First-principles data

[VASP (PBEsol with hybrid band edges)] GaSe, doped with 10^16.55 cm⁻³ Cd, grown at 740 °C with anion share 1: log10 p (cm^-3) = 15.97, log₁₀ of the concentration of compensating charges in cm⁻³ = 15.87, thermodynamic supersaturation = -0.281 eV
[DFT-r2SCAN] Be3ZrTe5 (P3m1, trigonal): net magnetic moment μ = 0.00 μ_B/atom
[DFT-PBE] Cl–Si(O)–NH–Si–Br dimer under +1% strain: strain and steric energy = 0.91 eV per dimer, ionisation energy = 5.24 eV
[DFT-r2SCAN] marcasite osmium dinitride: E_form = 0.45 eV/atom
[our DFT code (LDA)] Ir on BO2-ended BaZrO3 at −2% strain, with Sr and Ti in its skin: EOT of the interfacial dead layer = 0.167 Å of SiO₂, separation work = 3.84 J m-2
[r2SCAN with spin-orbit coupling] SrHgO2 (R-3m, rhombohedral): r2SCAN+SOC band gap = 2.85 eV
[PET-MAD, by classical dynamics] Ba3AlSnF5 (R-3m, rhombohedral), element: F, temperature: 800, vacancies: 0 (remark: the mean slope of a curved Arrhenius plot): universal-potential MD activation energy Q for fluorine diffusion in the ideal crystal = 0.86 eV
[r2SCAN+rVV10] ThRh3 (Pm-3m, cubic): E_form = -0.73 eV/atom [experimental value: formation enthalpy = -321.7 kJ/mol (cubic, 298 K)]